Relaxed structures from a DFT study of interstitial N at the threading mixed (a+c) dislocation in GaN (P63mc)

They can include metastable forms and reference structures, such as a clean host or a free molecule. Learned potentials proposed many of the starting structures, and made any amorphous part.

The defect in the dipole's cell (Ga336N337, charge -1), relaxed in r2SCAN:
673
Lattice="19.2073 -19.3712 2.4399 18.9034 19.3712 -3.2153 0 0 10.3674" pbc="T T T"
N 21.725 9.211 -1.77
N 17.007 11.978 -1.846
N 23.36 11.99 -1.783
N 20.205 11.977 -1.743
N 15.66 14.823 -1.745
Ga 13.714 10.148 -1.551
N 18.816 14.761 -1.628
N 21.968 14.759 -1.619
Ga 28.047 7.441 -1.506
Ga 26.46 10.157 -1.367
N 20.661 17.539 -1.41
N 17.493 17.574 -1.406
Ga 16.916 10.11 -1.263
Ga 15.401 12.939 -1.285
Ga 24.919 7.42 -1.2
Ga 23.313 10.154 -1.172
Ga 24.956 12.913 -1.176
Ga 26.621 4.71 -1.132
Ga 18.554 7.348 -1.137
Ga 21.762 7.387 -1.083
Ga 20.132 10.128 -1.138
Ga 18.613 12.894 -1.106
Ga 21.801 12.904 -1.075
Ga 17.254 15.693 -0.952
Ga 20.329 4.615 -0.915
Ga 23.504 4.651 -0.943
Ga 20.415 15.673 -0.913
Ga 28.585 2.07 -0.808
Ga 25.429 1.929 -0.709
Ga 19.11 18.454 -0.688
Ga 35.338 0.967 -0.608
Ga 32.188 1.24 -0.611
Ga 19.124 1.829 -0.629
Ga 22.279 1.872 -0.641
Ga 30.311 -0.585 -0.513
Ga 27.278 -0.758 -0.377
N 32.566 4.775 -0.365
Ga 24.169 -0.877 -0.343
N 7.082 4.643 -0.279
Ga 12.846 0.544 -0.127
Ga 34.166 3.77 -0.108
N 10.357 4.581 -0.111
N 8.857 7.392 -0.069
Ga 9.886 0.846 0.034
Ga 6.741 0.917 0.046
Ga 29.2 -3.398 0.133
Ga 3.579 0.922 0.063
N 10.51 10.181 0.079
N 12.122 7.323 0.219
Ga 16.778 -3.799 0.314
Ga 5.449 3.699 0.268
Ga 8.658 3.671 0.333
N 29.557 4.787 0.269
N 13.725 4.41 0.411
N 27.985 7.464 0.434
N 13.746 10.153 0.424
Ga 7.209 6.472 0.452
Ga 11.929 3.584 0.56
Ga 10.429 6.422 0.639
N 15.337 7.277 0.595
N 26.415 10.179 0.578
N 12.204 -4.776 0.73
Ga 31.189 4.056 0.724
N 24.896 7.415 0.746
N 16.934 10.116 0.703
N 15.404 12.959 0.683
Ga 15.395 -6.592 0.834
Ga 31.396 -6.383 0.786
N 31.727 -4.472 0.751
N 26.594 4.685 0.811
N 18.57 7.329 0.827
N 20.13 10.131 0.819
N 23.29 10.164 0.778
N 24.911 12.945 0.773
N 10.648 -7.443 0.888
N 17.122 4.505 0.927
Ga 29.61 6.591 0.887
N 21.763 7.374 0.871
Ga 12.085 9.214 0.859
N 18.603 12.913 0.854
N 21.773 12.927 0.879
N 33.527 -1.66 1.042
N 20.354 4.583 1.045
N 23.515 4.625 1.008
Ga 13.675 6.297 1.02
N 17.205 15.725 1.006
N 20.372 15.708 1.041
Ga 13.845 -9.277 1.076
N 28.633 1.995 1.144
Ga 28.025 9.265 1.064
Ga 13.714 12.036 1.091
N 7.563 -7.392 1.242
Ga 13.844 -4.064 1.19
N 25.467 1.882 1.249
Ga 15.287 9.17 1.197
Ga 12.279 -6.588 1.338
N 9.237 -4.669 1.273
N 35.366 1.031 1.35
N 32.226 1.314 1.33
N 15.997 1.644 1.349
N 19.15 1.784 1.33
N 22.309 1.839 1.315
Ga 26.506 6.526 1.313
Ga 24.888 9.244 1.346
N 19.071 18.496 1.266
Ga 33.332 -3.556 1.38
N 30.285 -0.564 1.417
Ga 28.196 3.825 1.401
Ga 16.954 6.401 1.406
Ga 18.521 9.197 1.412
Ga 16.956 11.978 1.369
Ga 10.697 -9.247 1.503
N 6.184 -4.61 1.505
Ga 20.191 6.451 1.55
Ga 23.373 6.479 1.519
Ga 21.727 9.222 1.461
Ga 20.18 11.972 1.484
Ga 23.357 11.988 1.451
Ga 15.504 14.801 1.454
N 11.203 -1.986 1.565
N 24.197 -0.915 1.61
N 27.318 -0.832 1.576
Ga 15.588 3.52 1.579
Ga 18.756 14.742 1.591
Ga 21.938 14.745 1.611
N 8.07 -1.849 1.689
N 14.752 -1.364 1.701
N 17.88 -1.053 1.718
N 21.048 -0.96 1.65
Ga 18.8 3.656 1.741
Ga 25.129 3.737 1.675
Ga 9.174 -6.508 1.786
N 4.917 -1.83 1.771
Ga 35.166 -0.856 1.776
N 12.827 0.574 1.802
Ga 21.988 3.701 1.763
N 34.142 3.854 1.827
Ga 17.454 17.536 1.811
Ga 20.628 17.516 1.817
Ga 10.838 -3.824 1.854
N 22.979 -3.707 1.923
N 26.145 -3.666 1.939
Ga 32.109 -0.632 1.889
N 19.843 -3.748 2.01
N 3.607 0.946 2.018
N 6.766 0.943 2
N 9.9 0.886 1.986
Ga 23.945 0.956 2.03
Ga 27.125 1.041 1.97
Ga 30.335 1.404 2.002
N 23.073 -14.724 2.128
N 24.793 -6.461 2.148
Ga 7.784 -3.708 2.142
N 29.309 -3.537 2.072
Ga 17.654 0.835 2.099
Ga 20.786 0.915 2.069
Ga 33.838 1.997 2.136
N 19.903 -14.723 2.2
N 24.824 -11.97 2.249
N 21.605 -6.489 2.177
Ga 14.648 0.582 2.247
N 5.474 3.722 2.226
N 21.627 -11.983 2.271
N 23.259 -9.229 2.252
N 26.476 -9.204 2.306
N 28.038 -6.41 2.286
N 16.755 -3.882 2.251
Ga 4.662 -3.69 2.268
Ga 25.837 -1.786 2.343
Ga 28.988 -1.665 2.32
N 8.689 3.705 2.296
N 16.782 -14.664 2.395
N 18.472 -11.974 2.437
N 20.085 -9.251 2.357
N 18.462 -6.541 2.368
Ga 19.53 -1.882 2.431
Ga 22.682 -1.836 2.366
Ga 12.874 -1.393 2.405
Ga 9.712 -0.998 2.389
N 7.23 6.489 2.412
Ga 19.617 -18.45 2.543
Ga 16.377 -2.036 2.53
Ga 3.369 -0.92 2.504
Ga 6.535 -0.926 2.459
N 11.96 3.604 2.517
N 31.073 3.766 2.54
N 16.933 -9.262 2.621
Ga 24.61 -4.584 2.64
N 10.464 6.439 2.606
Ga 21.48 -15.684 2.733
N 31.357 -6.457 2.722
Ga 21.457 -4.624 2.676
Ga 27.828 -4.501 2.745
Ga 11.563 1.709 2.716
Ga 2.054 1.848 2.746
Ga 8.39 1.825 2.729
Ga 5.221 1.855 2.719
Ga 18.339 -15.681 2.849
N 15.334 -11.943 2.76
Ga 23.223 -7.373 2.829
N 15.335 -6.564 2.773
N 29.547 6.534 2.825
N 12.115 9.21 2.835
Ga 20.062 -12.923 2.946
Ga 23.223 -12.907 2.854
Ga 21.691 -10.156 2.935
Ga 24.869 -10.124 2.903
Ga 20.078 -7.414 2.945
Ga 26.429 -7.327 2.873
Ga 18.37 -4.687 2.852
Ga 7.102 4.62 2.944
Ga 32.676 4.68 2.88
Ga 28.077 -10.116 3.025
N 13.786 -9.246 3.016
Ga 31.272 -4.456 3.039
N 13.724 -3.781 3.007
N 13.735 6.307 2.999
N 27.975 9.238 3.005
Ga 18.548 -10.169 3.12
Ga 29.665 -7.301 3.131
Ga 10.362 4.544 3.102
N 13.726 12.091 3.059
Ga 16.937 -12.895 3.186
N 12.205 -11.902 3.206
Ga 16.963 -7.447 3.235
Ga 8.847 7.387 3.151
N 15.311 9.182 3.169
N 12.216 -6.53 3.278
Ga 15.311 -4.727 3.33
N 33.225 -3.526 3.311
N 28.098 3.738 3.339
N 26.451 6.484 3.257
N 24.861 9.228 3.292
Ga 10.475 10.202 3.304
N 16.981 11.994 3.337
N 10.641 -9.212 3.445
N 16.978 6.385 3.372
Ga 12.08 7.318 3.428
N 18.536 9.195 3.373
N 21.722 9.212 3.414
N 20.196 11.979 3.442
N 23.356 11.99 3.401
N 15.602 14.836 3.429
Ga 15.412 -10.152 3.452
N 15.533 3.527 3.52
Ga 29.702 4.734 3.513
N 20.182 6.428 3.507
N 23.34 6.448 3.469
Ga 13.83 -12.815 3.604
N 25.064 3.685 3.621
Ga 13.759 4.433 3.646
Ga 13.675 10.192 3.634
N 18.802 14.76 3.553
N 21.963 14.758 3.564
Ga 13.839 -7.452 3.674
N 9.113 -6.465 3.729
N 35.13 -0.817 3.729
N 18.759 3.626 3.7
N 21.939 3.66 3.717
Ga 28.047 7.441 3.678
N 10.741 -3.739 3.789
N 32.093 -0.6 3.831
Ga 15.296 7.304 3.805
Ga 26.459 10.157 3.817
N 20.66 17.539 3.773
N 17.49 17.58 3.776
Ga 12.268 -10.117 3.875
N 27.064 0.986 3.928
N 30.282 1.327 3.944
Ga 16.904 10.121 3.918
Ga 15.361 12.945 3.896
Ga 12.353 -4.731 3.976
N 17.606 0.794 4.049
N 20.733 0.866 4.022
N 23.884 0.905 3.986
Ga 18.55 7.352 4.046
Ga 24.918 7.419 3.983
Ga 20.127 10.13 4.045
Ga 23.311 10.154 4.011
Ga 24.954 12.913 4.008
Ga 10.714 -7.423 4.133
N 7.717 -3.658 4.087
N 33.841 2.078 4.086
Ga 17.077 4.563 4.139
Ga 26.622 4.709 4.052
Ga 21.761 7.386 4.101
Ga 18.601 12.893 4.079
Ga 21.797 12.904 4.109
N 4.609 -3.65 4.218
Ga 33.476 -1.78 4.238
N 14.611 0.553 4.18
Ga 23.506 4.648 4.241
Ga 17.266 15.702 4.235
N 22.63 -1.886 4.32
N 25.788 -1.838 4.298
N 28.932 -1.743 4.272
N 12.821 -1.321 4.34
N 9.654 -0.947 4.348
Ga 20.329 4.616 4.269
Ga 20.413 15.674 4.27
N 19.479 -1.936 4.385
N 6.479 -0.879 4.415
Ga 28.59 2.072 4.375
N 19.644 -18.418 4.498
Ga 7.588 -7.392 4.483
Ga 9.265 -4.694 4.517
N 16.375 -2.114 4.48
N 3.321 -0.878 4.457
Ga 22.284 1.87 4.542
Ga 25.442 1.916 4.475
Ga 19.114 18.457 4.497
N 21.405 -4.667 4.627
N 24.577 -4.622 4.598
Ga 35.341 0.965 4.567
Ga 32.199 1.235 4.563
Ga 15.976 1.723 4.57
Ga 19.126 1.829 4.555
N 21.499 -15.66 4.686
Ga 6.174 -4.625 4.742
N 27.796 -4.554 4.71
Ga 30.312 -0.548 4.674
N 11.501 1.792 4.673
N 2.009 1.89 4.699
N 5.179 1.896 4.674
N 8.352 1.873 4.686
N 18.347 -15.644 4.798
N 23.23 -12.892 4.808
N 23.195 -7.392 4.784
N 26.414 -7.35 4.837
N 18.291 -4.745 4.796
Ga 11.152 -2.071 4.799
Ga 24.187 -0.882 4.839
Ga 27.323 -0.804 4.808
N 32.57 4.776 4.818
N 20.055 -12.905 4.896
N 21.674 -10.155 4.886
N 24.869 -10.125 4.861
N 20.029 -7.435 4.892
Ga 8.038 -1.881 4.917
Ga 14.725 -1.28 4.94
Ga 17.865 -0.991 4.94
Ga 21.032 -0.921 4.878
N 7.085 4.648 4.906
N 28.096 -10.119 4.992
N 31.049 -4.467 4.978
Ga 4.887 -1.851 5
N 16.909 -12.87 5.127
N 18.512 -10.169 5.065
N 29.663 -7.32 5.095
Ga 12.847 0.545 5.056
Ga 34.167 3.769 5.075
N 10.358 4.586 5.073
N 8.863 7.408 5.119
N 16.893 -7.477 5.177
Ga 19.836 -3.708 5.244
Ga 22.967 -3.674 5.152
Ga 26.144 -3.627 5.167
Ga 9.886 0.847 5.218
Ga 3.58 0.923 5.246
Ga 6.742 0.918 5.23
Ga 18.098 -17.509 5.259
N 15.192 -4.818 5.267
Ga 29.403 -3.57 5.282
N 10.526 10.228 5.278
Ga 19.955 -14.759 5.434
Ga 23.108 -14.75 5.358
N 15.357 -10.166 5.393
Ga 21.607 -6.463 5.409
Ga 24.779 -6.43 5.374
N 12.122 7.338 5.403
N 13.768 -12.846 5.543
Ga 21.658 -11.993 5.504
Ga 24.836 -11.975 5.475
Ga 23.267 -9.216 5.482
Ga 26.465 -9.188 5.527
Ga 27.993 -6.373 5.501
Ga 16.779 -3.799 5.498
Ga 5.45 3.702 5.452
Ga 8.659 3.674 5.517
N 29.558 4.789 5.451
Ga 16.855 -14.719 5.634
Ga 20.113 -9.243 5.594
N 13.764 -7.486 5.614
Ga 18.486 -6.512 5.609
N 13.723 4.417 5.594
Ga 7.214 6.48 5.636
N 27.986 7.464 5.618
N 13.727 10.205 5.604
Ga 18.524 -11.994 5.676
Ga 11.929 3.587 5.744
N 12.205 -10.144 5.814
Ga 31.232 -6.225 5.791
Ga 10.431 6.43 5.822
N 15.33 7.294 5.777
N 26.415 10.18 5.761
Ga 16.982 -9.273 5.863
N 12.203 -4.776 5.913
Ga 31.192 4.06 5.904
N 24.896 7.415 5.929
N 16.932 10.122 5.883
N 15.413 12.974 5.861
Ga 15.403 -11.979 6.001
Ga 15.395 -6.592 6.018
N 26.593 4.687 5.994
N 18.569 7.331 6.009
Ga 12.087 9.231 6.046
N 20.128 10.132 6.002
N 23.29 10.164 5.961
N 18.602 12.916 6.038
N 24.91 12.945 5.957
N 10.648 -7.443 6.072
N 17.12 4.51 6.109
Ga 29.611 6.592 6.07
N 21.762 7.374 6.054
N 21.773 12.928 6.062
N 33.536 -1.604 6.214
N 20.354 4.584 6.228
N 23.515 4.625 6.192
Ga 13.674 6.305 6.204
Ga 28.025 9.266 6.248
Ga 13.7 12.106 6.239
N 17.21 15.73 6.184
N 20.373 15.709 6.223
Ga 13.844 -9.277 6.259
N 28.638 2.001 6.327
Ga 12.275 -11.942 6.449
N 7.562 -7.392 6.426
Ga 13.844 -4.064 6.373
N 25.471 1.882 6.432
Ga 15.28 9.191 6.375
N 19.07 18.497 6.449
Ga 12.279 -6.589 6.522
N 9.236 -4.669 6.457
N 35.372 1.049 6.53
N 32.23 1.338 6.506
N 15.998 1.646 6.532
N 19.151 1.785 6.513
N 22.311 1.839 6.499
Ga 26.506 6.527 6.497
Ga 24.888 9.245 6.529
N 30.298 -0.541 6.601
Ga 28.196 3.829 6.585
Ga 16.951 6.407 6.588
Ga 18.519 9.199 6.596
Ga 21.727 9.223 6.645
Ga 16.957 11.978 6.555
Ga 23.357 11.988 6.635
Ga 10.697 -9.247 6.687
N 6.182 -4.61 6.689
Ga 33.488 -3.428 6.653
N 11.203 -1.986 6.749
Ga 20.19 6.452 6.733
Ga 23.373 6.479 6.702
Ga 20.18 11.973 6.668
Ga 15.535 14.784 6.671
N 21.052 -0.959 6.833
N 24.205 -0.914 6.793
N 27.331 -0.837 6.752
Ga 15.59 3.521 6.764
Ga 18.761 14.744 6.783
Ga 21.939 14.745 6.796
N 8.069 -1.849 6.873
N 14.753 -1.363 6.885
N 17.883 -1.053 6.901
Ga 18.8 3.658 6.924
Ga 21.988 3.702 6.947
Ga 25.13 3.737 6.856
Ga 9.173 -6.508 6.969
Ga 10.838 -3.824 7.038
N 4.917 -1.83 6.955
Ga 35.19 -0.82 6.973
N 12.827 0.574 6.986
N 34.143 3.862 7.011
Ga 17.454 17.538 7.003
Ga 20.627 17.516 7.002
N 22.993 -3.705 7.107
N 26.184 -3.656 7.126
Ga 32.115 -0.587 7.08
Ga 27.13 1.043 7.146
N 18.055 -17.459 7.213
N 19.849 -3.747 7.193
N 3.607 0.947 7.201
N 6.766 0.944 7.184
N 9.9 0.886 7.169
Ga 23.947 0.957 7.213
Ga 30.342 1.437 7.199
N 23.074 -14.723 7.312
N 24.8 -6.456 7.333
Ga 7.782 -3.708 7.326
N 29.453 -3.54 7.258
Ga 17.655 0.836 7.283
Ga 20.787 0.915 7.252
Ga 33.842 2.008 7.325
N 19.904 -14.723 7.384
N 24.828 -11.965 7.433
N 23.262 -9.225 7.436
N 21.608 -6.488 7.361
N 16.757 -3.882 7.434
Ga 14.648 0.583 7.43
N 5.476 3.724 7.41
N 21.629 -11.982 7.455
N 20.087 -9.25 7.541
N 26.482 -9.192 7.49
N 28.042 -6.389 7.47
Ga 4.659 -3.69 7.451
Ga 22.687 -1.835 7.548
Ga 25.845 -1.778 7.529
Ga 29.001 -1.652 7.473
N 8.69 3.706 7.48
N 16.782 -14.665 7.578
N 18.473 -11.974 7.621
N 18.464 -6.54 7.552
Ga 19.533 -1.881 7.614
Ga 12.874 -1.393 7.588
Ga 9.712 -0.999 7.573
Ga 6.535 -0.926 7.643
N 7.236 6.496 7.596
Ga 19.618 -18.451 7.725
Ga 16.378 -2.035 7.714
Ga 3.369 -0.919 7.687
N 11.961 3.604 7.701
N 31.069 3.762 7.72
N 16.934 -9.261 7.805
N 31.34 -6.22 7.818
Ga 24.63 -4.579 7.821
N 10.467 6.44 7.789
Ga 21.481 -15.683 7.916
N 15.335 -11.942 7.943
Ga 21.466 -4.622 7.859
Ga 27.87 -4.483 7.909
Ga 11.563 1.709 7.899
Ga 2.056 1.849 7.929
Ga 8.39 1.826 7.913
Ga 5.222 1.856 7.902
Ga 18.34 -15.681 8.032
Ga 23.225 -12.904 8.038
Ga 23.229 -7.369 8.014
N 15.336 -6.564 7.956
Ga 18.373 -4.686 8.035
N 29.547 6.533 8.009
N 12.129 9.208 8.02
Ga 20.063 -12.922 8.13
Ga 21.694 -10.154 8.118
Ga 24.874 -10.118 8.087
Ga 20.08 -7.413 8.128
Ga 26.439 -7.315 8.063
Ga 7.104 4.623 8.127
Ga 32.673 4.68 8.065
Ga 28.089 -10.091 8.211
N 13.787 -9.245 8.199
N 13.725 -3.781 8.19
N 13.738 6.303 8.183
N 27.976 9.238 8.189
N 13.812 12.014 8.214
Ga 18.55 -10.169 8.303
Ga 29.7 -7.223 8.284
Ga 31.17 -4.295 8.333
Ga 10.362 4.544 8.285
Ga 8.854 7.396 8.333
N 15.338 9.155 8.346
Ga 16.938 -12.895 8.369
N 12.206 -11.902 8.39
Ga 16.964 -7.446 8.418
N 26.451 6.485 8.44
N 12.216 -6.53 8.461
Ga 15.313 -4.726 8.513
N 33.235 -3.535 8.498
N 28.097 3.74 8.522
N 24.862 9.228 8.475
Ga 10.499 10.224 8.478
Ga 15.413 -10.151 8.636
N 10.641 -9.212 8.628
N 16.986 6.377 8.555
Ga 12.082 7.314 8.613
N 18.546 9.188 8.556
N 15.534 3.525 8.705
Ga 29.701 4.734 8.698
N 20.185 6.426 8.69
N 23.34 6.45 8.652
Ga 13.832 -12.814 8.787
N 25.059 3.692 8.802
Ga 13.758 4.429 8.829
Ga 13.84 -7.452 8.858
N 9.113 -6.465 8.912
N 35.125 -0.817 8.918
N 18.761 3.624 8.883
N 21.938 3.661 8.9
N 10.742 -3.739 8.973
N 32.093 -0.582 9.01
Ga 15.306 7.289 8.989
Ga 12.268 -10.117 9.058
N 27.043 1.01 9.103
N 30.278 1.325 9.137
Ga 12.354 -4.731 9.159
N 17.605 0.793 9.232
N 20.729 0.866 9.205
N 23.876 0.909 9.168
Ga 10.714 -7.423 9.317
N 7.717 -3.658 9.271
N 33.836 2.08 9.274
Ga 17.08 4.558 9.323
N 4.609 -3.65 9.401
N 28.849 -1.673 9.413
N 14.61 0.553 9.363
N 22.619 -1.887 9.501
N 25.764 -1.829 9.482
Ga 33.457 -1.759 9.46
N 12.82 -1.321 9.523
N 9.654 -0.947 9.532
N 19.474 -1.937 9.568
N 3.32 -0.878 9.641
N 6.479 -0.88 9.598
N 19.645 -18.415 9.682
Ga 7.588 -7.392 9.667
Ga 9.265 -4.694 9.701
N 16.373 -2.115 9.664
N 21.398 -4.669 9.808
N 24.559 -4.625 9.775
Ga 15.976 1.722 9.755
N 21.5 -15.658 9.87
Ga 6.174 -4.625 9.925
N 27.758 -4.538 9.863
N 11.501 1.791 9.856
N 2.008 1.889 9.883
N 5.178 1.894 9.857
N 8.351 1.871 9.869
N 18.349 -15.639 9.981
N 23.234 -12.889 9.992
N 24.877 -10.119 10.045
N 23.202 -7.391 9.968
N 26.441 -7.337 10.027
N 18.289 -4.746 9.979
Ga 11.151 -2.072 9.982
N 20.056 -12.903 10.079
N 21.677 -10.154 10.069
N 20.031 -7.436 10.075
N 30.966 -3.744 10.101
Ga 8.038 -1.881 10.1
Ga 14.724 -1.281 10.123
Ga 17.862 -0.991 10.124
Ga 21.025 -0.92 10.061
N 18.513 -10.168 10.248
N 28.114 -10.096 10.176
Ga 4.886 -1.852 10.184
N 16.91 -12.868 10.31
N 29.757 -7.239 10.271
Ga 22.957 -3.674 10.335
Ga 26.109 -3.623 10.347
Ga 18.105 -17.5 10.445
N 16.893 -7.477 10.361
N 15.191 -4.819 10.45
Ga 19.832 -3.709 10.427
Ga 23.11 -14.748 10.541
Ga 19.957 -14.756 10.618
N 15.357 -10.166 10.577
Ga 21.61 -6.463 10.592
Ga 24.787 -6.429 10.558
N 13.766 -12.847 10.727
Ga 21.66 -11.991 10.688
Ga 24.839 -11.971 10.659
Ga 23.271 -9.215 10.666
Ga 26.473 -9.179 10.712
Ga 28.028 -6.343 10.688
Ga 16.857 -14.715 10.819
Ga 20.115 -9.242 10.777
N 13.764 -7.486 10.798
Ga 18.486 -6.513 10.792
Ga 18.525 -11.993 10.859
N 12.205 -10.144 10.998
Ga 16.983 -9.273 11.046
Ga 15.402 -11.979 11.185
Ga 12.274 -11.942 11.633
N 18.053 -17.459 12.398
